compound & space group & functional & result \\
\hline
Be2GeON2 & No. 115 & PET-MAD, harmonic, on a structure that the potential relaxed and DFT didn't & lowest zone-center optical phonon frequency (MLIP, imaginary shown as negative) 30 1/cm; maximum phonon frequency at Γ from a machine-learned interatomic potential (no NAC) 963 1/cm; minimum phonon frequency over cell-doubling q-points with a machine-learned interatomic potential (negative values denote imaginary frequencies) 15 1/cm; largest imaginary phonon frequency from a machine-learning potential (given as negative, 0 if none) 0 1/cm; phonon ω_max (MLIP) 1000 1/cm; MLIP-predicted mean phonon wavenumber 565 1/cm \\
CuMnTeO4F2 & No. 33 & r2SCAN+U & volume per atom 11.8 Å3/atom \\